Calculated properties

r²SCAN gives Sr-site Y (YSr) in Rh2SrAs2 in P2_1/c (1 in 8) a density of states within about 0.4 eV of the Fermi energy of 0.429 states/eV per atom. GGA-PBEsol predicts that the (001) surface plane of NaIBr3 in P-1 (16.1 Å film) has an electron affinity χ of 4.86 eV. r²SCAN predicts that the (101) surface plane of Y8MgS4 in I4/m (7.3 Å film) (remark: doubtful: it includes the strain energy of another functional's geometry) has a surface energy of 1.18 J m⁻². LDA gives La5In2As in I4/mcm a density of states within about 0.4 eV of the Fermi energy of 0.979 states/eV per atom. MACE-MPA-0 (machine-learned potential) gives the (100) surface of LaTiPt2Zn in I-4m2 (6.0 Å film) a surface energy of 1.24 J m⁻². GGA-PBEsol gives Mo3W4Nb2 in P-3m1 a density of states within about 0.4 eV of the Fermi energy of 0.481 states/eV per atom. r²SCAN+rVV10 predicts that the neutral F vacancy (VF) in AlBaGeF in P4/nmm (32-atom cell, from the pure elements) has a formation energy E_f of 5.95 eV. SG4 gives Y3In3ZrTe8 in R-3m a C33 of 51.77 GPa, a C44 of 30.76 GPa and an isotropic Poisson ratio (VRH) of 0.182. GGA-PBEsol gives Co-site Ni (NiCo) in dicobalt boride in I4/mcm (1 in 16) a unit-cell edge length a of 4.908 Å, a unit-cell parameter c of 4.178 Å, an average nearest-neighbor distance at the 15-coordinate dopant site of 2.436 Å and a volume change per atom of 0.051 %. MS0 predicts that the (110) surface plane of FeVTa2 in Fm-3m (6.5 Å film) has a density of states within about 0.2 eV of the Fermi energy of 1.055 states/eV per atom. HSE06 predicts that As-site Ge (GeAs) in chalcopyrite GaAs0.5Sb0.5 (1 in 8) has a calculated widest gap in the density of states around EF of 0.857 eV and a calculated ε(lowest unoccupied) − ε(highest occupied) of 0.000 eV. In experiments on undoped GaAs0.5Sb0.5 (alloy, F-43m), the band gap is 0.81 eV. r²SCAN+rVV10 gives the (11-20) surface plane of Cu4Ag2Ni in R3m (5.3 Å film) an E_vac − EF of 4.36 eV. r²SCAN+D3(BJ)-ATM predicts that InVF3 in C2/m has a total magnetic moment per atom of 0.50 μB/atom. TM predicts that InMg5 in Amm2 (remark: doubtful: it includes the strain energy of another functional's geometry) has a formation energy per atom of -0.04 eV atom⁻¹. r²SCAN+rVV10 predicts that the (001) surface plane of CrNaF6 in Fm-3m (4.1 Å film) has a maximum atom-resolved spin moment of 0.882 Bohr magnetons. GGA-PBEsol predicts that Al3AuSc2 in P6_3/mmc has a formation energy per atom of -0.64 eV atom⁻¹. r²SCAN predicts that a neutral Al vacancy (site 2 of 2) in Ga6Al2AsSb7 in P3m1 (48-atom cell) has a mean radial displacement of the defect's first coordination shell (positive outward) of -0.284 Å and a maximum host-atom displacement Δr_max of 0.333 Å. HSE12s gives HfZrIrCo in F-43m (remark: not the ground state) a calculated band-gap energy of 0.00 eV. r²SCAN+rVV10 gives Zn substituting for Bi (site 2 of 2) in GeBi4Se7 in P-3m1 (1 in 12) a unit-cell edge length a of 4.089 Å, a unit-cell parameter c of 22.66 Å, an average nearest-neighbor distance at the 6-coordinate dopant site of 3.058 Å and a volume change per atom of -2.091 %. GGA-PBEsol predicts that a neutral Zn vacancy (site 2 of 3) in Mg2CdZn3Te6 in P1 (24-atom cell) (remark: doubtful) has a net spin magnetic moment per cell of 0.449 Bohr magnetons and a maximum atom-resolved spin moment of 0.078 Bohr magnetons. r²SCAN predicts that Ga substituting for Al in H6AlO4I in C2/c (1 in 4) (remark: doubtful) has a unit-cell edge length b of 13.87 Å. HSEsol predicts that the (010) surface plane of ordered Cd0.8Hg0.2S0.6Se0.4 in Imm2 (10.5 Å film) has an ionization potential of 6.38 eV. r²SCAN gives In-site Ni (NiIn) in A15 InNb3 (1 in 8) a substitution energy of 0.28 eV. HSE12s predicts that PtAl4Si in P4/mmm has a density of states within about 0.4 eV of the Fermi energy of 0.245 states/eV per atom. r²SCAN+SOC gives Ta substituting for Mo in Mo3Te4 in R-3 (1 in 12) (remark: doubtful: it includes the strain energy of another functional's geometry) a substitution energy of 0.07 eV. PET-MAD-S 1.6+D3(BJ) (machine-learned potential) gives AlGa3N3P in R3m a C44 of 77.30 GPa, an isotropic Poisson ratio (VRH) of 0.257 and an estimated Vickers hardness (empirical correlation) of 13.66 GPa. PET-OMat-S (machine-learned potential) predicts that a neutral Mo-on-V antisite in V6MoAl in Pm-3 (32-atom cell, from the pure elements) has a formation energy E_f of -0.03 eV. r²SCAN+SOC predicts that the (110) surface plane of CuNb5 in P4/mmm (9.3 Å film) (remark: doubtful: it includes the strain energy of another functional's geometry) has a surface energy of 2.27 J m⁻². GGA-PBEsol gives the (010) surface plane of Ti5MgN6 in C2/m (4.5 Å film) an E_vac − EF of 3.64 eV. r²SCAN gives the (11-20) surface of Ca2AsI in R-3m (4.3 Å film) a surface energy of 0.63 J m⁻². HSE06 gives MoRh2 in Pnma a density of states within about 0.4 eV of the Fermi energy of 0.473 states/eV per atom. r²SCAN-L gives SnCa2Te3 in Immm an average electron effective mass of 0.15 m_0.